We ran MEAM (force field) on the (110) face of CsCl-type iron monoaluminide (16.3 Å thick) and found that its surface energy is 1.67 J/m².
When a (110)-oriented slab of AlAs (aluminum arsenide) (~14 Å thick, outermost As replaced by Sb) is calculated with HSE06 hybrid DFT, the theoretical band gap is 0.99 eV.
When an isolated sheet of SnSSe is calculated with DFT (PBE), the lattice constant a is 3.784 Å, the mean distance to the nearest neighbour is 2.657 Å, the height between the outermost atoms is 3.075 Å and the mean distance from Se to its 3 nearest neighbours is 2.718 Å.
We ran HSE06@PBE on the (111) face of Cs2ZrI6 (cesium zirconium iodide) in No. 225 (13.3 Å thick) and found that its ionization energy is 6.16 eV.
When RbNaLi2O2 in Pmn21 is calculated with PBEsol+D3(BJ), the hole mass (harmonic mean over directions) is 1.792 m_e.
When a Sn dopant on a Sb site (Sn_Sb) (next to 1 Al and 3 Ga) in GaAl2Sb3 in No. 156 (sublattice concentration 1/12) is calculated with r2SCAN meta-GGA, the lattice constant a is 4.354 Å, the lattice constant c is 10.72 Å, the mean distance from the doped site to its 4 nearest neighbours is 2.646 Å and the change in volume per atom is 0.086 %.
We ran Tersoff (force field) on the (11-20) face of C2Si in No. 156 (5.9 Å thick) and found that its surface energy is 0.79 J/m².
When the (100) surface of CdZn4Se5 in I-4m2 (8.1 Å film) is calculated with DFT (PBEsol), the mean distance to the nearest neighbour is 2.421 Å, the distance between the film's outermost nuclei is 6.615 Å and the shortest distance between two atoms is 2.392 Å.
We ran PBEsol+D3(BJ) on a sheet of BN (under +1.6% of biaxial strain in its plane) and found that its ionization energy is 5.96 eV.
When Al3In in I4/mmm is calculated with DFT (PBE), the volume is 19.3 Å³ per atom.
We ran DFT (PBE) on the (010) face of TaVP2 in No. 44 (8.2 Å thick) and found that its mean distance to the nearest neighbour is 2.411 Å, its distance between the film's outermost nuclei is 6.684 Å and its shortest distance between two atoms is 2.365 Å.
We ran DFT (PBE) on the (11-20) face of ZnSiN2 (zinc silicon nitride) in No. 160 (9.2 Å thick) and found that its ionization energy is 5.41 eV.
We ran DFT (PBE) on a Si dopant on a B site (Si_B) in Mg3BN3 (magnesium boron nitride) in No. 194 (sublattice concentration 1/8) and found that its lattice constant a is 3.571 Å, its lattice constant c is 16.26 Å, its mean distance from the doped site to its 2 nearest neighbours is 1.654 Å and its change in volume per atom is 1.188 %.
We ran DFT (PBE) on GeSn3O8 in Immm and found that its theoretical band gap is 0.63 eV.
We ran DFT (PBEsol) on the (11-20) face of CoAg in No. 187 (5.3 Å thick) and found that its mean distance to the nearest neighbour is 2.405 Å, its distance between the film's outermost nuclei is 4.282 Å and its shortest distance between two atoms is 2.194 Å.
When a neutral B monovacancy (V_B) (site 3 of 4) in AlGaB4N6 in No. 6 (24-atom simulation cell) is calculated with DFT-LDA, the net spin moment of the cell is 0.968 μB and the largest spin moment on one atom is 0.166 μB.